- hydroxylated α-cristobalite SiO$_{2}$(101) with 4.9 single silanols per nm², reaction O-SiH2I* + NH3 → O-SiH2(NH2)* + HI (co-reactant's ligand exchange; following O-H* + SiH2I2 → O-SiH2I* + HI; the grafted Si is bonded to one O of the surface), 1.63 nm² cell: ωB97M-V//r2SCAN+rVV10 (remark: r2SCAN+rVV10 missed its lab check on barriers; a lower path may exist; the saddle covers only part of the step) E$_{a}$ from the adsorbed state 0.60 eV, transition-state energy relative to the separated reactants -0.05 eV, reverse activation barrier with an intermediate as starting state 0.51 eV, E$_{a}$,overall incl. desorption (largest energy increase from any state to a later one) 0.69 eV
- reaction NH$_{2}$OH + Si(OH)$_{3}$(OSiF(OH)$_{2}$) → SiF(OH)$_{2}$(ONH$_{2}$) + Si(OH)$_{4}$ in aqueous solution, undissociated molecules at 1 mol/L in pure water, no explicit solvent: LC-ωPBE-D3(BJ)/SMD//B3LYP-D4 (remark: checked against only a few measurements) G(products) − G(reactants) at 25 °C 21.2 kJ mol⁻¹
- OH adsorbed on Si(111), with one CH3 on each top Si atom, coverage 0.87 per nm², intact: rev-vdW-DF2//r2SCAN+rVV10 (remark: not checked against measurements; a bond of the surface opens) E$_{ad}$ (negative values indicate attraction to the surface) -1.57 eV
- a-HfO$_{2}$ with an OH site density of 6.7 sites/nm², reaction [C11H19O2]* + HfCp(NMe2)3 → NMe2* + [C11H19O2]Hf(C5H5)(NMe2)2* (HfCp(NMe2)3 = (cyclopentadienyl)tris(dimethylamido)hafnium) at a full inhibitor layer of 2,2,6,6-tetramethyl-3,5-heptanedione (enol) (bound by Hthd + OH* → C11H19O2* + H2O; 1.7 per nm²), 1.19 nm² cell: r2SCAN+rVV10 (remark: not checked against measurements; from a constrained structure, not a true saddle; one patch of a glass that a learned potential made) transition-state energy relative to the separated reactants 3.73 eV, activation barrier relative to the adsorbed state 4.50 eV
- aluminum nitride, aluminum-site germanium, charge 0, spin 1/2, about Cs symmetry: PBEsol on HSE06 geometries (remark: this charge is never the stable one) total spin population on the Al atoms 0.21 electrons, total spin population on the Ge atoms 0.23 electrons, total spin population on the N atoms 0.56 electrons
- clean TiN(100), H2O adsorbed on a full inhibitor layer of acetic acid (bound by AcOH → C2H3O2* + ½ H2; 5.6 per nm²), 1.78 nm² cell: r2SCAN+rVV10 (remark: this method missed its lab check on layers' densities and losses) molecular adsorption energy (negative if bound) -0.74 eV
- clean MgO(100), Cl atom (bonded to Si, and to Mg of the surface; one of 2 alike) of intact adsorbed SiH2Cl2, coverage 0.71 per nm²: r2SCAN+rVV10 (remark: a bond of the surface opens) length of the Cl–Si bond 2.31 Å, bond length between adsorbate Cl and surface Mg 2.49 Å, vertical distance above the highest heavy atom of the adsorbate-free surface 2.6 Å
- nitrogen vacancy near the Al$_{2}$O$_{3}$/GaN(0001) interface, 0.9 Å into the GaN from interface 2, the N face, (000-1), of GaN against Al2O3, at a site bonded to 1 Al + 3 Ga: HISS (remark: one site in one model; not converged with the cell's size; the same calculation in HSE06 missed its lab check) defect effective U parameter centered on charge state +2 -0.04 eV
- am-InGaZnO$_{4}$, In atom (bonded to 5 O; 2.24 Å from the defect) at an O vacancy (charge +2; the missing O was bonded to 1 In and 2 Zn; nearest metals In at 2.2 Å, Zn at 2.4 Å, Zn at 2.5 Å, Ga at 2.7 Å and Ga at 2.8 Å): HSE06 on r2SCAN geometries (remark: such values missed their lab check, which had only other elements; a learned potential made the glass; the sign means little, as η is near 1) C_Q (e²qQ/h) of ¹¹⁵In 219 MHz
- bare W(110), MoOF4 adsorbed, 1.13 nm² cell: r2SCAN+rVV10 (remark: the adsorbed molecule has a nearly broken bond) shift in the slab cell's dipole moment caused by adsorption (positive end towards vacuum counted as positive) -0.52 e Å, Δφ on adsorption 0.83 eV, ΔE$_{ZPE}$ of adsorption -0.01 eV, adsorption entropy ΔS$_{ads}$ at 250 °C and 1 bar, harmonic approximation -187 J/(mol K)
- cubic elemental silver (Fm$\bar{3}$m), off-center substitutional B at the Ag site: r2SCAN + defect scattering theory residual resistivity increase per at.% of defects, dilute limit 6.39 μΩ cm per at.%
- previously adsorbate-free (110) face of InP loaded with 0.7 HCl per square nanometer, 1.47 nm² cell: r2SCAN+rVV10 mean net atomic charge (Bader) of added Cl with 1 In neighbors -0.64 e, mean Cl-In bond length for added chlorine bonded to 1 In 2.378 Å